Simulation summary

According to PBEsol, trigonal Sn$_{6}$STe$_{5}$ (space group P$\bar{3}$m1) (remark: without LO-TO splitting) has a highest phonon wavenumber at q = 0 (without LO–TO splitting) of 184 cm⁻¹.
At the PBEsol level, monoclinic BeCuGaSe$_{3}$ (space group Cm) (remark: without LO-TO splitting) shows a highest phonon wavenumber at q = 0 (without LO–TO splitting) of 516 cm⁻¹.
According to PBEsol, orthorhombic Hf$_{3}$ZrTi$_{2}$Au$_{3}$Cu$_{3}$ (space group Cmm2) (+1.2% [001] uniaxial strain) (remark: without LO-TO splitting) has a highest phonon wavenumber at q = 0 (without LO–TO splitting) of 252 cm⁻¹.
At the r²SCAN level, Sc2O2S (space group P-3m1) (remark: without LO-TO splitting) shows a highest phonon wavenumber at q = 0 (without LO–TO splitting) of 517 cm⁻¹.
At the r²SCAN level, L12 TiCo$_{3}$ (space group Pm$\bar{3}$m) (+2.4% isotropic strain within the (110) plane) (remark: doubtful; without LO-TO splitting) shows a highest phonon wavenumber at q = 0 (without LO–TO splitting) of 290 cm⁻¹.
According to r²SCAN, cubic CoCu$_{4}$Sn (space group F$\bar{4}$3m) (remark: not the ground state; without LO-TO splitting) has a highest phonon wavenumber at q = 0 (without LO–TO splitting) of 344 cm⁻¹.
According to PBEsol, tetragonal ordered Hg$_{0.8}$Zn$_{0.2}$S (space group I$\bar{4}$m2) (+1% [100] uniaxial strain) (remark: without LO-TO splitting) has a highest phonon wavenumber at q = 0 (without LO–TO splitting) of 279 cm⁻¹.
At the r²SCAN level, monoclinic Tl$_{3}$InP$_{2}$Sb$_{2}$ (space group C2) (lattice fixed to that of Tl$_{3}$InP$_{2}$Bi$_{2}$) (remark: without LO-TO splitting) shows a highest phonon wavenumber at q = 0 (without LO–TO splitting) of 277 cm⁻¹.